Simulation summary

breakdown of CNH2 already adsorbed on Si/Ti-terminated Ti5Si3(0001) into NH2* and adsorbed C
functional: optB88-vdW//rev-vdW-DF2
remark: not checked against measurements; the program warned about an electronic state; an adsorbed atom has sunk below the surface
ΔE_rxn (species adsorbed separately): -3.23 eV

HfO2 (amorphous, OH coverage 6.7 nm⁻²), reaction O-Zr(C5H5)(NMe2)2* + H2O → O-Zr(C5H5)(NMe2)(OH)* + HNMe2 (co-reactant's ligand exchange; following O-H* + ZrCp(NMe2)3 → O-Zr(C5H5)(NMe2)2* + HNMe2; the grafted Zr is bonded to one O and one OH of the surface), lateral cell size 1.19 nm²
functional: r²SCAN+rVV10
remark: this method missed its lab check on barriers; one patch of a glass that a learned potential made
Ea (from the adsorbed state): 0.57 eV
ΔE‡ relative to separated reactants: -0.35 eV
reverse energy barrier starting from an intermediate: 0.80 eV
overall energy barrier including desorption (largest rise from any state to a subsequent one): 0.71 eV

LaF3(0001), ligand transfer F* + SiFCl3 → Cl* + SiF2Cl2, which hands Cl to a top La atom (originally bonded to 9 F), A = 1.33 nm² per surface cell
functional: rev-vdW-DF2//r²SCAN+rVV10
remark: not checked against measurements; other bonds change too
adsorption energy before reaction (negative if bound): -0.53 eV
E_rxn, isolated reactants to isolated products: -0.60 eV
energy change from the separated reactants to the products as adsorbed, desorption not included: -0.92 eV
desorption energy (E_des) of the gas-phase product: 0.32 eV

Si-N bond scission by aqueous H3PO4 in SiF3-NHSiH3 (a model cluster for Si3N4), associative pathway, 6 additional explicit waters, etchant concentration 1 mol/L
functional: r²SCAN-D4/SMD//B3LYP-D4
remark: this method missed its lab check
Gibbs energy change ΔG for forming the prereaction complex from the separated reactants at 25 °C: 24.6 kJ/mol
ΔG‡(TS1) vs. separated reactants (Si–O formation, 25 °C): 31.2 kJ/mol
Gibbs free energy of the first intermediate (adduct) relative to the separated reactants at 25 °C: 8.0 kJ/mol
Gibbs energy ΔG of transition state 2 (transfer of hydrogen) relative to the infinitely separated reactants at 25 °C: 14.3 kJ/mol
ΔG(separated reactants → adduct Int2) at 25 °C: -3.0 kJ/mol
ΔG(isolated reactants → TS3) at 25 °C with the Si-O bond forming in TS3: 14.6 kJ/mol

the reaction Al(hfac)(CH3)2* → Al(CH3)2* + hfac* on Al/Cu-terminated θ-CuAl2(101), hfac: hexafluoroacetylacetonate
functional: RPBE//rev-vdW-DF2
remark: no saddle, and the path may rise further; the top lies below the separated reactants or products
highest energy on the proposed pathway, relative to the vapour-phase reactant: 0.79 eV

α-PbO2-type TiO2 supercell (16 formula units) containing 2 In on the Ti sublattice and 1 oxygen vacancy, most favorable arrangement found, no external stress
functional: DFT-LDA
remark: the same calculation in r2SCAN+rVV10 missed its lab check; the rutile cell can't hold a distortion that may lower it; these methods wrongly put other TiO2 phases below rutile; the α-PbO2-type cell's phonons weren't tested
total-energy difference (this phase minus rutile): -7.2 meV per formula unit

HfO2 on Si(110) with an interfacial SiO2 layer, O atom (bonded to 3 Hf at 1.97 to 2.27 Å; 2.7 Å from the defect's centre; 1.2 Å into the amorphous HfO2 from the SiO2/HfO2 interface nearest the channel's upper face) at an O vacancy (charge +2; 0.9 Å into the amorphous HfO2 from the SiO2/HfO2 interface nearest the channel's upper face) in a stack
functional: HSE06 ΔSCF
remark: atoms' shifts narrowly missed their lab check; one small model of the interface; includes a wider rearrangement of the stack
change in the same atom's O 1s binding energy on introducing the defect: 0.93 eV

densified amorphous SiO2, reaction Si-O + HCl → Si-Cl + H-O of one molecule with one Si-O bond, at one 1.63 Å bond picked as typical, with the attacked Si bonded to 4 O, and the leaving O to 2 Si at an angle of 124° to the bond
functional: transition-state theory on r²SCAN+rVV10
remark: not checked against measurements; the glass is a bond-switching model; the attacked bond doesn't fully break; no tunnelling or back reaction
log10 prefactor (s⁻¹, incl. ZPE term, 900 °C): 12.7

wurtzite GaN [P63mc], B on Ga's site next to Li on Ga's site, charge -2, atom: N with 1 B at 1.55 Å, 2 Ga at 1.93 Å and 1 Li at 2.14 Å, 1.5 Å from the defect
functional: r²SCAN ΔSCF
remark: such values missed their lab check
ΔEB(N 1s) relative to the perfect crystal: -1.48 eV
N 1s BE shift due to initial-state effects, relative to the perfect lattice: -1.65 eV
final-state term of the N 1s CLS (referenced to the defect-free bulk): 0.17 eV

GeSe2 in non-crystalline form, reaction Ge-Se + HCl → Ge-Cl + H-Se of one molecule with one Ge-Se bond, a single typical 2.35 Å bond between the attacked Ge (bound to 4 Se) and the leaving Se (bound to 2 Ge, bond angle 107°)
functional: transition-state theory on r²SCAN+rVV10
remark: not checked against measurements; a learned potential made the glass; may be several orders of magnitude too high; the highest of 2 saddles; no tunnelling or back reaction
common logarithm of the rate constant in s⁻¹ at T = 25 °C, given a molecule neighboring the bond: -0.7
lg r at 25 °C (reaction frequency r per bond in s⁻¹, gas uptake equilibrated at 1 bar): -13.7

(111) surface of nickel carrying 1.2 F per nm² on the terrace, etch step *Ni + *F → NiF(g) (the Ni is an adatom, and takes F from the terrace), A = 0.83 nm² per surface cell
functional: r²SCAN+rVV10
remark: not checked against measurements; the open-shell product is less sure
E_rxn to the isolated products: 3.44 eV
desorption energy (E_des) of the gas-phase product: 3.56 eV

Ga vacancy point defect near the junction of GaN(0001) and Al0.5Ga0.5N lattice-coherent with it in the plane, d = 1.0 Å from interface 1 into GaN, (0001) Ga-face of GaN abutting Al0.5Ga0.5N, NN: 4 N
functional: HISS
remark: one site in one model; a broken-symmetry spin state; the same calculation in HSE06 missed its lab check
effective correlation energy U (negative for negative-U behavior), charge state 0: 0.53 eV

Ir(111), with a quarter layer of O in fcc hollows (2×2), surface Ir atom (bonded to 9 Ir, and to C of the adsorbate; 1.2 Å below the adsorbate-free surface's top heavy atom) beside intact adsorbed HCHO, coverage 0.98 per nm²
functional: r²SCAN on r²SCAN+rVV10 geometries
remark: at best metastable, as a reacted form is lower
Bader charge on Ir in the ground state: 0.04 e
q_Bader(Ir) with the core hole (hole charge included): -0.13 e

amorphous SiBCN network in which 8% of the atoms are hydrogen (simulation cell Si28B24N54C8H10), reaction B-C + HBr → B-Br + H-C of one molecule with one B-C bond, cleavage of one 1.63 Å bond selected for a low-lying TS, attacked B coordinated to 2 N and 1 C, departing C to 3 B and 1 Si at 99°, 117° and 120° relative to the cleaved bond
functional: PBE0-D3(BJ) on r²SCAN+rVV10 geometries
remark: the glass is a bond-switching model; this glass's gap and easiest reactions may be those of defects; the molecule splits at another bond first
calculated Γ-point band gap of the product supercell: 4.46 eV

clean (110) facet of RuAl, ordered monolayer of the phosphonic acid C11H26NO3P (R-PO(OH)2 → RPO3H* + ½ H2, R = 11-aminoundecyl)
functional: rev-vdW-DF2
remark: not checked against measurements; r2SCAN+rVV10's magnetism here may be an artefact; a small difference, which magnifies errors
energy change per molecule added on taking the packing density from 3.19 to 3.99 per nm² (negative if energy is released): -2.4 eV

Si3N4 on polar-face GaN, N atom (bonded to 3 Si at 1.71 to 1.78 Å; 4.8 Å from the defect's centre; 5.3 Å into the amorphous Si3N4 from the interface at the N face (000-1) of GaN) at an N vacancy (charge 0; spin moment 1 μB; 5.1 Å into the amorphous Si3N4 from the interface at the Ga face (0001) of GaN) in a stack
functional: HSE06 ΔSCF
remark: atoms' shifts narrowly missed their lab check; one small model of the interface; the mean of any spin-split line; includes a wider rearrangement of the stack; atoms move off their sites; a lower structure may be missing; includes this model's interface dipole
N 1s core-level shift relative to the mean binding energy inside defect-free GaN: -0.16 eV

gas-phase oxidative addition Pt(acac)2 + CH4 → PtH(acac)2(CH3), acac: acetylacetonate
functional: r²SCAN-D4//ωB97X-D3(BJ)
remark: the same calculation in ωB97M-V missed its lab check on activation energies
ΔHTS (298 K, singlet, step 2 of 2, vs. separated reactants): 147.5 kJ/mol

scission of surface-bound Hf(NH3)Cl into surface-bound HfCl and NH3 on the Hf/N termination of HfN(100)
functional: optB88-vdW//rev-vdW-DF2
remark: the same calculation in rev-vdW-DF2 missed its lab check; the saddle is mainly another motion than the bond's breaking
activation energy from the adsorbed reactant: 0.56 eV

SiHCl3* → SiHCl2* + Cl* on O-precovered, Si-terminated tetragonal MoSi2(112) (12.1 O/nm²), lateral cell area: 1.24 nm²
functional: rev-vdW-DF2
remark: this method missed its lab check on clean surfaces' barriers; the layer has a lower arrangement that the search missed; the surface itself rearranges; may include a further rebuilding of the surface; the barrier may be too low, as DFT didn't follow the whole path
apparent activation barrier, referenced to the gas-phase reactant: 0.77 eV

(0001) face of β-Si3N4 bearing 6.0 NH2 and 6.0 NH per 100 Å², reaction Al-N-H* + TaCl5 → Al-N-TaCl4* + HCl (next cycle's ligand exchange; following N-H* + AlMe3 → N-AlMe2* + CH4 and then N-AlMe2* + NH3 → N-AlMe(NH2)* + CH4 and then N-AlMe(NH2)* + NH3 → N-Al(NH2)2* + CH4; the grafted Al is bonded to one N and two NH2 of the surface), lateral cell size 1.50 nm²
functional: r²SCAN+rVV10
calculated band gap of the thin slab before the reaction step (surface states included): 3.64 eV
calculated HOMO–LUMO gap of the thin slab after reaction (including surface states, any gaseous by-product removed): 2.05 eV

amorphous Ga-Zn mixed oxide with a molar Ga-to-Zn ratio of 1:5, Zn atom (bonded to 4 O at 1.91 to 2.28 Å), undefected host, quenched structure no. 6
functional: r²SCAN with semicore states
remark: such values missed their lab check; a learned potential made the glass
C_Q(⁶⁷Zn): 30.5 MHz

fourth transition state in the aqueous cleavage of the Si-N bond of Si(NH2)2-NH in the ring Si(NH2)2NH(SiH2NH)3 (a cluster model of silicon nitride) by water, 3 further explicit waters, in pure water, associative path; at this point: Si-N breaks
functional: B3LYP-D4/C-PCM
Si–N distance to the leaving group: 2.479 angstrom
imag. freq. (abs. value): 140 cm⁻¹

bare Al(111), ordered monolayer of the sulfonic acid C12H26O3S (R-SO3H → RSO3* + ½ H2, R = dodecyl), 4.84 molecules per nm², 1 per cell
functional: BEEF-vdW on rev-vdW-DF2 geometries
remark: not checked against measurements
work function of the bare surface: 4.32 eV

unsupported 8-cation-layer Hf0.5Zr0.5O2 (112) slab cleaved from the tetragonal P42/nmc phase, indexed with a = 3.6 Å, b = 3.6 Å, c = 5.2 Å, Hf and Zr on alternating planes, each surface with 1 × (2 Cl in place of one O) per 37 Å²
functional: r²SCAN+rVV10
remark: not checked against measurements; it may have no barrier to the lower form; rough, as the bare film leaves this phase; only metastable
substitution energy per O replaced with 2 Cl, relative to the clean slab, with HCl as reactant and H2O as by-product (negative if exothermic): -2.461 eV

F-43m ZnTe containing 5.6×10²⁰ cm⁻³ of Li_Zn defects (3.12% of Zn sites), neutral dopants in a periodic supercell, lattice constants fixed at the undoped r2SCAN+rVV10 values, without SOC
functional: TASK on r²SCAN geometries
remark: not checked against measurements
Fermi-surface band velocity as a fraction of the undoped band's, corrected for folding by the dopant superlattice: 0.97
Fermi-surface spectral weight of the unfolded band: 97 %
relative Li weight in the band's Fermi-surface states: 0.3 %
percentage contribution of the replaced atom to the undoped band at the Fermi level: 0.5 %

4H-silicon carbide, B atom occupying a C lattice site adjacent to a Mg atom occupying a Si lattice site (B_C–Mg_Si), cubic-like C and Si lattice sites, q = +1: m_tot = 2 μ_B, q = 0: m_tot = 1 μ_B, metastable geometry used for q = 0
functional: hybrid DFT (HSE06)
remark: one charge is never the lowest (negative U)
generalized coordinate change ΔQ, charge states +1/0: 1.01 amu^½ Å
ΔR_max between charge states +1 and 0: 0.09 angstrom

bare (110)-oriented tungsten surface, S atom (bonded to 3 O and C) of intact adsorbed MeSO3H, adsorbate coverage of 0.88 per nm²
functional: r²SCAN+rVV10
remark: at best metastable, as a reacted form is lower
smallest bonded S–O distance: 1.42 angstrom
S-O bond length (max): 1.55 angstrom
sulfur–carbon bond length: 1.76 angstrom
height relative to the topmost heavy atom of the surface before adsorption: 3.5 angstrom

the reaction Mo(CH2CHCH2)Cp(CO)2* + O* → MoCp(CO)2* + CH2CH(CH2)O* on Mo(111)
functional: optB88-vdW//rev-vdW-DF2
remark: this method puts whole depositions too far uphill
ΔE_rxn (species adsorbed separately): 0.66 eV

amorphous In-Ga-Zn oxide (In:Ga:Zn = 2:1:1), O atom (neighbours In at 2.05 Å (which has 5 O), In at 2.09 Å (6 O), In at 2.29 Å (4 O); 2.26 Å from the defect) at an O vacancy with one H 3.4 Å away (charge -1; as H on metal; the missing O was bonded to 3 In and 1 Zn; the metals nearest to the vacant site are Ga at 1.6 Å, In at 1.7 Å, In at 2.4 Å, Zn at 3.0 Å and In at 3.6 Å)
functional: HSE06 ΔSCF on r²SCAN geometries
remark: not checked against measurements; a learned potential made the glass; metals trap two of the electrons, and in HSE06 such forms are almost never as stable as charge +1; without the cell's charged background, about 0.2 eV higher per unit of positive charge
O 1s core-level binding energy shift relative to the O average in the defect-free film: -1.02 eV

silicon vacancy (V_Si) in the vicinity of the Si(001)-Si4O5N2 interface, in Si, d = 7.7 Å from interface 1, site CN = 4 (Si), EF − EV(Si) = 0, referenced to Si
functional: HISS
remark: one site in one model; a broken-symmetry spin state; not checked against measurements
defect formation energy in charge state 0: 4.27 eV

the aqueous cleavage of the Si-Si bond of SiH(SiH3)2-SiH3 (a cluster model of silicon) by HF2⁻, 6 further explicit waters, etchant at 1 mol/L, an alternative to the lowest path found, associative path
functional: ωB97M-V/SMD//B3LYP-D4
remark: this method missed its lab check
Gibbs energy of activation at 25 °C taken as the largest increase from the reactants or any preceding minimum: 135.1 kJ/mol

boron nitride (111) surface [F-43m], 18.8 Å slab cleaved between layers 1.56 Å apart to expose B and N on opposite faces, positions optimized in the 1×1 cell, uppermost boron atom of the boron face
functional: DFT (r2SCAN)
remark: may depend on the slab's thickness; the slab has begun to turn into another phase
outward relaxation relative to the bulk-terminated position: -0.09 angstrom
in-plane shift Δr∥ from the bulk lattice site: 0.00 angstrom
q_Bader: 1.81 e
d_min(B-N): 1.517 angstrom
local magnetic moment: 0.37 μ_B